DFT results

| Crystal | Space group | System | Theory | Remark | Result |
|---|---|---|---|---|---|
| Sn3S4Se2 | No. 12 | - | PBEsol+D3(BJ) | doubtful: it includes the strain energy of another functional's geometry | E_form -0.5 eV/atom |
| Cu2SnBr6 | R-3 | at 8 GPa | DD-RSH-CAM | - | computed lowest direct bandgap 2.522 eV |
| V4N | No. 65 | - | HSE12s | - | computed band gap 0.0 eV |
| PNO2F6 | No. 12 | - | rVV10 | - | computed band gap 3.3 eV |
| Zr4C3N | No. 221 | - | LDA | - | computed band gap 0.0 eV |
| GeNi3Si2 | P4mm | on the lattice of PtNi3Si2 | r2SCAN | - | ρλ product along [001] 8.581 10⁻¹⁶ Ω m² |
| CaLuLiS3 | C2/m | - | PBEsol | - | E_form -2.0 eV/atom |
| Hf3TiGa4Sb4 | No. 107 | - | r2SCAN | - | D(E) averaged from about 0.4 eV below to about 0.4 eV above E_F 0.693 states/eV per atom; highest Γ-point phonon frequency of the simulation cell 213.0 cm-1; formation energy referenced to the P4/nmm phases of TiGaSb and HfGaSb 7.735 meV per atom |
| Zr2ZnAgIn2 | No. 187 | - | r2SCAN | doubtful: the cell and its end members may not have kept one structure | formation energy referenced to the P63/mmc phases of ZrAgIn and ZrZnIn 5.100 meV per atom |
| AlB2N2P | No. 119 | +1.5% axial strain in the [110] direction | r2SCAN | without LO-TO splitting | top zone-centre optical mode 949 cm-1 |
| YNi2In4 | No. 139 | - | HISS | - | D(E) averaged from about 0.2 eV below to about 0.2 eV above E_F 0.347 states/eV per atom |
| Ba2Mg | I4/mmm | on the lattice of Ba2Al | WC | - | computed band gap 0.0 eV |
| Cs3RbC4N4 | No. 42 | - | N12 | - | volume per atom 30 Å³ per atom |
| Ti3Cu | No. 139 | - | rev-vdW-DF2 | - | E_form 0.0 eV/atom |
| MnFe2Ni3 | P2/m | - | PBEsol | - | bulk modulus K 175 GPa |
| SnSiGe2 | No. 160 | (0001) biaxial strain, ε = -1.5% | AM05 | - | computed band gap 0.0 eV |